First-principles data

[r2SCAN] Bi₃Sc₄Se (Cmmm): magnetization M = 0.00 μ_B/atom
[r2SCAN] Nb3Mo (Pm-3m): magnetization M = 0.00 μ_B/atom
[r2SCAN] Ta₂W₅ (R3̄m): magnetization M = 0.00 μ_B/atom
[r2SCAN+rVV10] WC-type SeZr: magnetization M = 0.00 μ_B/atom
[r2SCAN+rVV10] Li3Tb5Te8 (R-3m) (remark: 4f moments left out): magnetization M = 0.00 μ_B/atom
[r2SCAN] Bi₃CaO₆ (R3̄): magnetization M = 0.00 μ_B/atom
[r2SCAN] orthorhombic perovskite yttrium scandate: magnetization M = 0.00 μ_B/atom
[r2SCAN] Ga₈Ir₃Tb₃ (Immm) (remark: 4f moments left out): magnetization M = 0.00 μ_B/atom
[r2SCAN] Ag₅InSn (P2₁/m): magnetization M = 0.00 μ_B/atom
[PBEsol] pilsenite (Bi₄Te₃): magnetization M = 0.00 μ_B/atom
[vdW-DF-cx] Ag₂CdS₂Se₂Si (C2): magnetization M = 0.00 μ_B/atom
[r2SCAN] BaMg2F6 (P4/mmm): magnetization M = 0.00 μ_B/atom